rSCAN run on Hf2SiN4 (Fd-3m) finished: formation energy = -1.4 eV/atom
DFT-r2SCAN run on Sn2Pb2Se3Te (P4/mmm) finished: formation energy = -0.5 eV/atom